Computed values

wurtzite GaN (P63mc), Be on Ga's site next to Si on Ga's site, charge 0, Cs symmetry, local vibrational mode: the 4th highest of 9, in a phonon gap
functional: r²SCAN
modal KE fraction (N neighbour, 1.76 Å from defect Si): 0.18
KE(N)/KE(mode) for N at 1.80 Å from defect Be (higher ratio of 2 such atoms): 0.13
proportion of the vibrational mode's kinetic energy localised on the beryllium of the defect: 0.12
KE(N)/KE(mode) for N at 1.80 Å from defect Be (lower ratio of 2 such atoms): 0.11
modal KE fraction (N neighbour, 1.77 Å from defect Be): 0.07
modal KE fraction (N neighbour, 1.79 Å from defect Si): 0.07